Relaxed structures from a DFT study of these cases:
- the reaction Sn(SCH3)3* + F* + CH3SH(g) → Sn(SCH3)4* + HF(g) at a top Sn atom (originally bonded to 6 F) on SnF4(001)
- the reaction Sn(SCH3)4* → Sn vacancy + Sn(SCH3)4(g) at a top Sn atom (originally bonded to 6 F) on SnF4(001)
- the reaction Sn* + 4 F* → Sn vacancy + SnF4(g) at a top Sn atom (originally bonded to 6 F) on SnF4(001)
- the reaction Sn* + 4 F* + 4 CH3SH(g) → Sn vacancy + Sn(SCH3)4(g) + 4 HF(g) at a top Sn atom (originally bonded to 6 F) on SnF4(001)
- the etch reaction SnF4(s) + 4 CH3SH(g) → Sn(SCH3)4(g) + 4 HF(g) of bulk SnF4 (I4/mmm)
- a top Sn atom (originally bonded to 6 F) carrying 3 SCH3 (the surface has 3 F fewer) on SnF4(001)
- a top Sn atom (originally bonded to 6 F) carrying 4 SCH3 (the surface has 4 F fewer) on SnF4(001)

They can include metastable forms and reference structures, such as a clean host or a free molecule. Learned potentials proposed many of the starting structures, and made any amorphous part.

A slab (4 C, 116 F, 12 H, 4 S and 30 Sn atoms), relaxed in r2SCAN+rVV10 with the first 40 atoms held:
166
Lattice="12.8433 0 0 0.0001 12.8432 0 0 0 30" pbc="T T F"
F 6.421 -0.001 6
F 2.568 1.284 6
F 11.558 2.568 6
F 7.705 3.852 6
F 3.853 5.136 6
F 0 6.421 6
F 8.99 7.705 6
F 5.137 8.99 6
F 1.284 10.274 6
F 10.274 11.558 6
Sn 6.421 -0.001 7.871
F 4.495 0.642 7.851
F 10.916 0.641 7.852
Sn 2.568 1.284 7.872
F 0.641 1.926 7.852
F 7.064 1.926 7.851
Sn 11.558 2.568 7.872
F 3.21 3.21 7.852
F 9.632 3.211 7.852
Sn 7.705 3.852 7.872
F 5.779 4.495 7.852
F 12.201 4.494 7.852
Sn 3.852 5.137 7.872
F 1.926 5.779 7.852
F 8.348 5.779 7.852
Sn -0.001 6.421 7.871
F 4.495 7.063 7.851
F 10.916 7.063 7.852
Sn 8.99 7.705 7.872
F 0.642 8.347 7.852
F 7.063 8.348 7.852
Sn 5.137 8.989 7.872
F 3.21 9.632 7.852
F 9.633 9.632 7.852
Sn 1.284 10.274 7.872
F 5.779 10.916 7.852
F 12.201 10.916 7.852
Sn 10.274 11.558 7.872
F 1.927 12.2 7.852
F 8.348 12.2 7.852
F 0.013 0.003 9.83
F 6.418 0.002 9.759
F 2.575 1.28 9.761
F 8.979 1.275 9.839
F 5.138 2.558 9.844
F 11.561 2.564 9.761
F 1.29 3.835 9.81
F 7.701 3.847 9.762
F 3.851 5.131 9.762
F 10.273 5.137 9.8
F 0.003 6.42 9.761
F 6.419 6.411 9.788
F 2.566 7.711 9.784
F 8.987 7.71 9.761
F 5.134 8.996 9.762
F 11.564 8.993 9.798
F 1.287 10.277 9.762
F 7.705 10.295 9.822
F 3.854 11.568 9.841
F 10.272 11.562 9.762
F 10.921 0.64 11.702
Sn 8.998 1.288 11.729
F 0.657 1.918 11.742
Sn 5.139 2.57 11.734
F 3.198 3.164 11.721
F 9.625 3.221 11.689
Sn 1.283 3.848 11.7
F 5.787 4.494 11.704
F 12.199 4.481 11.683
Sn 10.275 5.138 11.691
F 1.925 5.777 11.673
F 8.35 5.79 11.686
Sn 6.425 6.421 11.677
F 4.493 7.062 11.672
F 10.917 7.065 11.673
Sn 2.567 7.702 11.673
F 0.645 8.348 11.699
F 7.05 8.352 11.665
Sn 11.557 8.99 11.688
F 3.199 9.633 11.701
F 9.636 9.642 11.689
Sn 7.71 10.274 11.712
F 12.206 10.91 11.693
F 5.794 10.964 11.733
Sn 3.849 11.557 11.731
F 1.94 12.23 11.732
Sn 12.842 12.838 11.72
F 4.535 0.626 11.774
F 7.051 1.885 11.757
F 8.301 12.216 11.761
F 9.005 1.301 13.611
F 5.149 2.559 13.623
F 11.51 2.604 13.65
F 1.294 3.869 13.588
F 3.829 5.095 13.566
F 10.292 5.177 13.578
F 12.841 6.372 13.607
F 6.397 6.458 13.566
F 2.583 7.698 13.565
F 8.957 7.745 13.596
F 5.132 9.023 13.588
F 11.555 8.957 13.576
F 7.671 10.245 13.599
F 1.264 10.337 13.636
F 3.887 11.532 13.622
F 12.837 12.829 13.606
F 7.745 3.895 13.653
F 10.27 11.537 13.655
F 2.687 1.181 13.873
F 0.608 1.837 15.431
F 4.561 7.014 15.436
F 0.548 8.338 15.448
Sn 11.561 2.547 15.541
F 5.737 4.402 15.524
Sn 3.85 5.113 15.453
F 8.24 5.837 15.473
F 1.965 5.87 15.549
Sn 12.832 6.393 15.495
F 10.878 6.97 15.543
Sn 8.976 7.703 15.484
Sn 5.066 8.987 15.467
F 3.088 9.579 15.535
Sn 1.143 10.275 15.521
F 10.817 0.676 15.582
F 3.059 3.278 15.637
Sn 7.743 3.83 15.556
F 12.338 4.442 15.599
F 7.035 8.421 15.625
F 9.706 9.565 15.59
F 12.118 10.971 15.551
Sn 10.091 11.595 15.55
F 9.762 3.474 15.67
F 8.245 12.051 15.67
Sn 2.546 1.26 15.77
F 7.423 1.968 15.797
F 5.468 10.933 15.794
F 1.908 12.142 15.782
S 4.936 0.862 16.44
F 3.928 5.231 17.345
F 11.63 2.512 17.421
F 7.651 4.175 17.431
F 0.017 6.47 17.373
F 8.965 7.659 17.373
F 1.179 10.059 17.398
F 10.367 11.533 17.432
H 7.84 0.609 17.565
F 2.048 1.575 17.583
H 4.441 2.946 17.583
C 5.024 2.063 17.826
H 6.073 2.334 17.918
S 4.725 8.907 17.89
Sn 5.111 11.578 17.855
H 6.222 7.073 18.21
H 7.124 8.616 18.276
C 7.963 0.273 18.593
C 6.213 8.103 18.564
H 4.628 1.629 18.741
H 9.026 0.144 18.787
S 7.272 11.442 18.815
S 3.099 12.007 19.068
H 7.53 0.967 19.309
H 6.09 8.117 19.646
H 2.56 9.72 19.647
C 2.977 10.572 20.177
H 3.929 10.328 20.646
H 2.281 10.885 20.955

A slab (4 C, 116 F, 12 H, 4 S and 30 Sn atoms), relaxed in r2SCAN+rVV10 with the first 40 atoms held:
166
Lattice="12.8433 0 0 0.0001 12.8432 0 0 0 30" pbc="T T F"
F 6.421 -0.001 6
F 2.568 1.284 6
F 11.558 2.568 6
F 7.705 3.852 6
F 3.853 5.136 6
F 0 6.421 6
F 8.99 7.705 6
F 5.137 8.99 6
F 1.284 10.274 6
F 10.274 11.558 6
Sn 6.421 -0.001 7.871
F 4.495 0.642 7.851
F 10.916 0.641 7.852
Sn 2.568 1.284 7.872
F 0.641 1.926 7.852
F 7.064 1.926 7.851
Sn 11.558 2.568 7.872
F 3.21 3.21 7.852
F 9.632 3.211 7.852
Sn 7.705 3.852 7.872
F 5.779 4.495 7.852
F 12.201 4.494 7.852
Sn 3.852 5.137 7.872
F 1.926 5.779 7.852
F 8.348 5.779 7.852
Sn -0.001 6.421 7.871
F 4.495 7.063 7.851
F 10.916 7.063 7.852
Sn 8.99 7.705 7.872
F 0.642 8.347 7.852
F 7.063 8.348 7.852
Sn 5.137 8.989 7.872
F 3.21 9.632 7.852
F 9.633 9.632 7.852
Sn 1.284 10.274 7.872
F 5.779 10.916 7.852
F 12.201 10.916 7.852
Sn 10.274 11.558 7.872
F 1.927 12.2 7.852
F 8.348 12.2 7.852
F 0.013 0.003 9.829
F 6.417 0.003 9.759
F 2.575 1.28 9.761
F 8.978 1.276 9.841
F 5.139 2.558 9.844
F 11.561 2.564 9.761
F 1.29 3.835 9.811
F 7.701 3.847 9.762
F 3.851 5.131 9.762
F 10.273 5.136 9.8
F 0.003 6.42 9.761
F 6.419 6.41 9.787
F 2.566 7.711 9.784
F 8.987 7.71 9.761
F 5.134 8.996 9.762
F 11.564 8.993 9.797
F 1.287 10.277 9.762
F 7.705 10.295 9.821
F 3.854 11.568 9.84
F 10.272 11.562 9.762
F 10.921 0.641 11.703
Sn 8.997 1.288 11.731
F 0.656 1.919 11.743
Sn 5.139 2.57 11.734
F 3.198 3.164 11.722
F 9.624 3.221 11.692
Sn 1.283 3.848 11.7
F 5.788 4.494 11.706
F 12.198 4.48 11.684
Sn 10.275 5.137 11.691
F 1.925 5.777 11.673
F 8.349 5.788 11.688
Sn 6.425 6.421 11.676
F 4.493 7.062 11.672
F 10.917 7.065 11.673
Sn 2.567 7.702 11.673
F 0.645 8.348 11.698
F 7.05 8.352 11.665
Sn 11.557 8.99 11.687
F 3.199 9.633 11.7
F 9.636 9.642 11.688
Sn 7.71 10.274 11.711
F 12.206 10.91 11.693
F 5.794 10.964 11.734
Sn 3.849 11.557 11.73
F 1.94 12.231 11.732
Sn 12.842 12.838 11.72
F 4.535 0.626 11.773
F 7.05 1.885 11.758
F 8.301 12.216 11.761
F 9.004 1.299 13.613
F 5.147 2.558 13.623
F 1.294 3.869 13.589
F 3.826 5.095 13.563
F 10.292 5.177 13.579
F 12.842 6.372 13.607
F 6.397 6.457 13.565
F 2.582 7.698 13.565
F 8.957 7.745 13.594
F 5.133 9.025 13.586
F 11.556 8.958 13.575
F 7.672 10.245 13.598
F 1.266 10.337 13.633
F 3.886 11.534 13.621
F 12.837 12.83 13.605
F 11.508 2.605 13.653
F 7.745 3.888 13.66
F 10.27 11.538 13.653
F 2.687 1.186 13.872
F 0.607 1.839 15.433
F 4.561 7.015 15.431
F 0.548 8.339 15.448
Sn 11.559 2.548 15.543
F 5.735 4.401 15.52
Sn 3.85 5.115 15.45
F 8.241 5.838 15.47
Sn 12.832 6.394 15.495
F 10.878 6.969 15.543
Sn 8.976 7.703 15.482
Sn 5.068 8.987 15.465
F 3.09 9.58 15.532
Sn 1.145 10.276 15.518
F 12.121 10.973 15.545
Sn 10.093 11.594 15.548
F 10.816 0.676 15.584
F 3.062 3.279 15.642
Sn 7.741 3.831 15.562
F 12.338 4.443 15.602
F 1.965 5.87 15.55
F 7.036 8.421 15.623
F 9.708 9.565 15.587
F 9.761 3.476 15.678
F 8.248 12.049 15.673
Sn 2.546 1.262 15.77
F 7.427 1.97 15.817
F 5.47 10.933 15.793
F 1.909 12.143 15.78
S 4.937 0.861 16.442
F 3.935 5.236 17.342
F 11.629 2.51 17.424
F 7.641 4.189 17.434
F 0.018 6.471 17.373
F 8.965 7.659 17.371
F 1.18 10.063 17.396
F 10.374 11.527 17.429
H 7.861 0.596 17.577
F 2.047 1.57 17.585
H 4.52 2.972 17.56
C 5.029 2.053 17.833
S 4.724 8.902 17.886
Sn 5.117 11.576 17.857
H 6.088 2.257 17.976
H 6.21 7.059 18.203
H 7.121 8.597 18.273
C 7.985 0.251 18.601
C 6.207 8.088 18.56
H 4.563 1.646 18.727
H 9.048 0.107 18.788
S 7.278 11.424 18.815
S 3.106 12.001 19.073
H 7.565 0.943 19.326
H 6.083 8.1 19.641
H 2.546 9.716 19.631
C 2.972 10.558 20.17
H 3.922 10.3 20.634
H 2.28 10.87 20.952

A slab (4 C, 116 F, 12 H, 4 S and 30 Sn atoms), relaxed in r2SCAN+rVV10 with the first 40 atoms held:
166
Lattice="12.8433 0 0 0.0001 12.8432 0 0 0 30" pbc="T T F"
F 6.421 -0.001 6
F 2.568 1.284 6
F 11.558 2.568 6
F 7.705 3.852 6
F 3.853 5.136 6
F 0 6.421 6
F 8.99 7.705 6
F 5.137 8.99 6
F 1.284 10.274 6
F 10.274 11.558 6
Sn 6.421 -0.001 7.871
F 4.495 0.642 7.851
F 10.916 0.641 7.852
Sn 2.568 1.284 7.872
F 0.641 1.926 7.852
F 7.064 1.926 7.851
Sn 11.558 2.568 7.872
F 3.21 3.21 7.852
F 9.632 3.211 7.852
Sn 7.705 3.852 7.872
F 5.779 4.495 7.852
F 12.201 4.494 7.852
Sn 3.852 5.137 7.872
F 1.926 5.779 7.852
F 8.348 5.779 7.852
Sn -0.001 6.421 7.871
F 4.495 7.063 7.851
F 10.916 7.063 7.852
Sn 8.99 7.705 7.872
F 0.642 8.347 7.852
F 7.063 8.348 7.852
Sn 5.137 8.989 7.872
F 3.21 9.632 7.852
F 9.633 9.632 7.852
Sn 1.284 10.274 7.872
F 5.779 10.916 7.852
F 12.201 10.916 7.852
Sn 10.274 11.558 7.872
F 1.927 12.2 7.852
F 8.348 12.2 7.852
F 0.016 0.002 9.816
F 6.417 0.004 9.759
F 2.575 1.28 9.761
F 8.977 1.277 9.841
F 11.561 2.563 9.761
F 1.291 3.837 9.813
F 7.7 3.848 9.761
F 3.85 5.134 9.762
F 10.271 5.135 9.807
F 0.004 6.421 9.761
F 6.416 6.411 9.798
F 2.571 7.714 9.783
F 8.985 7.709 9.76
F 5.134 8.995 9.761
F 11.564 8.989 9.783
F 1.289 10.275 9.762
F 7.702 10.294 9.826
F 10.272 11.561 9.762
F 5.14 2.562 9.855
F 3.857 11.567 9.854
F 10.924 0.646 11.695
Sn 8.997 1.288 11.731
F 0.656 1.918 11.738
Sn 5.139 2.572 11.745
F 3.195 3.16 11.723
F 9.619 3.221 11.693
Sn 1.283 3.849 11.703
F 5.784 4.497 11.716
F 12.197 4.478 11.678
Sn 10.275 5.135 11.698
F 1.925 5.779 11.676
F 8.35 5.789 11.692
Sn 6.426 6.422 11.687
F 4.494 7.066 11.688
F 10.91 7.065 11.671
Sn 2.569 7.704 11.671
F 0.642 8.341 11.689
F 7.041 8.356 11.673
Sn 11.556 8.988 11.672
F 3.216 9.632 11.708
F 9.631 9.624 11.677
Sn 7.711 10.274 11.716
F 12.207 10.908 11.675
F 5.796 10.964 11.743
Sn 3.854 11.56 11.744
F 1.945 12.237 11.727
Sn 0 12.837 11.706
F 4.54 0.628 11.777
F 7.051 1.888 11.765
F 8.293 12.219 11.755
F 9.009 1.296 13.613
F 5.143 2.557 13.634
F 11.506 2.621 13.637
F 1.288 3.866 13.592
F 3.803 5.071 13.568
F 10.29 5.175 13.586
F 12.814 6.345 13.591
F 6.396 6.46 13.575
F 2.577 7.705 13.563
F 8.929 7.732 13.614
F 11.552 8.954 13.56
F 5.145 9.067 13.637
F 7.683 10.244 13.603
F 1.286 10.334 13.565
F 10.258 11.527 13.58
F 3.905 11.554 13.638
F 12.84 12.823 13.592
F 7.743 3.893 13.665
F 2.679 1.184 13.857
F 0.615 1.88 15.404
F 4.497 7.019 15.388
F 0.593 8.309 15.354
Sn 1.127 10.26 15.446
F 12.099 10.915 15.437
F 10.874 0.646 15.523
Sn 11.55 2.539 15.527
F 5.733 4.457 15.514
Sn 3.829 5.104 15.456
F 1.929 5.815 15.543
F 8.28 5.805 15.501
Sn 12.81 6.391 15.479
Sn 8.947 7.689 15.502
Sn 5.047 8.971 15.513
F 3.104 9.682 15.513
Sn 10.105 11.588 15.478
Sn 7.71 3.799 15.567
F 12.272 4.457 15.617
F 10.869 7.008 15.558
F 9.643 9.571 15.565
F 8.278 12.097 15.626
F 3.113 3.24 15.672
F 9.717 3.382 15.672
F 6.986 8.348 15.677
Sn 2.527 1.246 15.754
F 7.255 1.964 15.779
F 1.825 12.143 15.754
F 5.619 10.813 16.045
S 4.862 0.65 16.463
H 5.087 2.878 17.326
F 3.923 5.257 17.344
F 1.109 9.986 17.316
F 10.439 11.505 17.349
F 11.638 2.484 17.405
F 7.629 4.16 17.435
F 0.018 6.517 17.354
F 8.919 7.711 17.394
F 2.019 1.533 17.571
C 5.067 1.896 17.788
H 7.946 12.195 17.76
S 4.487 8.803 17.903
Sn 4.694 11.475 18.029
H 6.038 1.696 18.236
H 6.901 8.685 18.301
H 6.07 7.113 18.445
H 8.249 10.57 18.43
H 4.261 1.834 18.513
C 6.016 8.177 18.669
C 7.998 11.601 18.666
S 2.633 11.919 19.144
H 8.764 12.012 19.32
H 2.091 9.583 19.49
S 6.443 11.715 19.611
H 5.909 8.332 19.741
C 2.426 10.399 20.125
H 3.322 10.138 20.683
H 1.634 10.642 20.833

A slab (4 C, 116 F, 12 H, 4 S and 30 Sn atoms), relaxed in r2SCAN+rVV10 with the first 40 atoms held:
166
Lattice="12.8433 0 0 0.0001 12.8432 0 0 0 30" pbc="T T F"
F 6.421 -0.001 6
F 2.568 1.284 6
F 11.558 2.568 6
F 7.705 3.852 6
F 3.853 5.136 6
F 0 6.421 6
F 8.99 7.705 6
F 5.137 8.99 6
F 1.284 10.274 6
F 10.274 11.558 6
Sn 6.421 -0.001 7.871
F 4.495 0.642 7.851
F 10.916 0.641 7.852
Sn 2.568 1.284 7.872
F 0.641 1.926 7.852
F 7.064 1.926 7.851
Sn 11.558 2.568 7.872
F 3.21 3.21 7.852
F 9.632 3.211 7.852
Sn 7.705 3.852 7.872
F 5.779 4.495 7.852
F 12.201 4.494 7.852
Sn 3.852 5.137 7.872
F 1.926 5.779 7.852
F 8.348 5.779 7.852
Sn -0.001 6.421 7.871
F 4.495 7.063 7.851
F 10.916 7.063 7.852
Sn 8.99 7.705 7.872
F 0.642 8.347 7.852
F 7.063 8.348 7.852
Sn 5.137 8.989 7.872
F 3.21 9.632 7.852
F 9.633 9.632 7.852
Sn 1.284 10.274 7.872
F 5.779 10.916 7.852
F 12.201 10.916 7.852
Sn 10.274 11.558 7.872
F 1.927 12.2 7.852
F 8.348 12.2 7.852
F 6.421 0 9.759
F 12.84 0.002 9.8
F 2.568 1.283 9.762
F 8.992 1.275 9.829
F 5.127 2.568 9.846
F 11.563 2.562 9.762
F 1.297 3.839 9.8
F 7.7 3.847 9.761
F 3.854 5.131 9.762
F 10.268 5.137 9.797
F -0.001 6.42 9.761
F 6.422 6.418 9.814
F 2.573 7.702 9.793
F 8.989 7.709 9.762
F 5.142 8.994 9.761
F 11.547 9.002 9.801
F 1.28 10.282 9.762
F 7.714 10.275 9.84
F 3.853 11.57 9.817
F 10.274 11.56 9.761
Sn -0.001 0 11.688
F 10.908 0.613 11.717
Sn 8.994 1.287 11.719
F 0.654 1.924 11.723
F 7.049 1.877 11.721
Sn 5.139 2.568 11.737
F 3.203 3.175 11.742
F 9.621 3.215 11.684
Sn 1.285 3.855 11.688
F 5.786 4.49 11.722
F 12.198 4.487 11.676
Sn 10.274 5.136 11.687
F 1.932 5.777 11.675
F 8.346 5.773 11.706
Sn 6.421 6.421 11.704
F 4.494 7.06 11.7
F 10.911 7.064 11.678
Sn 2.569 7.706 11.684
F 7.063 8.35 11.712
F 0.645 8.357 11.674
Sn 11.557 8.988 11.69
F 3.219 9.626 11.671
F 9.64 9.667 11.735
Sn 7.704 10.273 11.731
F 12.187 10.92 11.719
F 5.793 10.965 11.719
Sn 3.847 11.553 11.707
F 1.935 12.237 11.706
F 8.315 12.211 11.747
F 4.527 0.629 11.751
F 0.003 0.002 13.572
F 8.957 1.281 13.603
F 5.206 2.528 13.626
F 11.449 2.567 13.641
F 1.263 3.87 13.573
F 3.829 5.097 13.634
F 10.288 5.144 13.574
F 0.009 6.429 13.627
F 6.426 6.42 13.589
F 2.556 7.702 13.57
F 9.01 7.747 13.63
F 11.577 8.976 13.574
F 1.376 10.288 13.634
F 7.65 10.314 13.619
F 3.864 11.547 13.589
F 7.735 3.767 13.701
F 5.123 9.031 13.669
F 2.811 1.274 13.911
F 10.073 11.59 13.891
F 0.598 1.828 15.347
F 12.252 11.028 15.366
Sn 11.572 2.577 15.526
F 5.75 4.432 15.518
F 12.355 4.462 15.537
Sn 3.871 5.215 15.519
F 8.266 5.749 15.495
Sn 0.007 6.434 15.516
F 4.589 7.099 15.499
Sn 8.98 7.64 15.516
F 0.494 8.406 15.548
F 7.113 8.44 15.542
Sn 1.284 10.291 15.521
Sn 7.706 3.745 15.595
F 1.987 5.988 15.582
F 10.87 6.885 15.564
Sn 5.143 9.108 15.565
F 10.76 0.707 15.684
F 2.86 3.425 15.721
F 9.752 3.45 15.728
F 3.097 9.41 15.69
F 9.951 9.451 15.712
F 2.09 12.168 15.669
Sn 2.534 1.344 15.787
F 5.296 11.031 15.778
Sn 10.315 11.528 15.773
F 7.581 1.815 15.902
S 4.864 1.672 16.737
S 7.968 11.304 16.672
F 11.766 2.577 17.401
F 3.937 5.252 17.405
F 12.842 6.428 17.395
F 8.939 7.582 17.401
F 5.24 8.854 17.443
F 1.125 10.302 17.398
F 7.58 4.038 17.466
H 3.76 11.223 17.469
F 1.856 1.316 17.568
F 10.966 11.554 17.567
Sn 6.5 0.121 17.85
H 9.267 2.455 17.997
H 9.144 9.722 18.046
H 3.611 3.142 18.161
H 9.857 0.78 18.302
C 4.391 2.411 18.348
C 8.384 10.468 18.255
C 3.601 11.378 18.53
H 7.466 9.979 18.578
C 9.381 1.662 18.724
H 5.285 2.917 18.713
H 2.908 12.199 18.702
H 4.046 1.642 19.034
H 3.205 10.459 18.956
H 8.746 11.187 18.985
S 5.188 11.678 19.364
S 7.779 1.271 19.481
H 9.998 2.026 19.544

A molecule (4 C, 12 H, 4 S and 1 Sn atoms), relaxed in r2SCAN+rVV10:
21
pbc="F F F"
Sn -0.007 -0.639 0.453
S 0.782 1.15 -0.963
C 2.54 0.656 -0.997
H 2.659 -0.329 -1.446
H 2.966 0.661 0.004
H 3.052 1.395 -1.61
S 0.448 -2.767 -0.556
C -0.632 -2.569 -2.018
H -0.553 -3.497 -2.581
H -1.667 -2.42 -1.717
H -0.298 -1.742 -2.641
S 1.168 -0.64 2.541
C 0.663 1.024 3.105
H 1.127 1.167 4.079
H 1.02 1.793 2.423
H -0.418 1.086 3.211
S -2.366 -0.224 0.71
C -2.569 1.253 -0.346
H -3.63 1.495 -0.313
H -2.284 1.05 -1.376
H -2 2.096 0.037

A molecule (4 C, 12 H, 4 S and 1 Sn atoms), relaxed in r2SCAN+rVV10:
21
pbc="F F F"
Sn 0.286 -0.964 -0.197
S 0.106 -3.225 -0.948
C -1.63 -3.171 -1.516
H -1.761 -2.438 -2.31
H -2.308 -2.964 -0.691
H -1.846 -4.162 -1.912
S -0.898 0.49 -1.729
C 0.156 1.978 -1.618
H -0.1 2.596 -2.477
H -0.047 2.535 -0.706
H 1.211 1.712 -1.67
S 2.616 -0.372 -0.093
C 2.593 0.766 1.335
H 3.624 0.852 1.671
H 2.229 1.75 1.047
H 1.987 0.361 2.144
S -0.741 -0.748 1.979
C -1.277 0.995 1.918
H -1.751 1.219 0.963
H -2.007 1.119 2.716
H -0.442 1.671 2.093
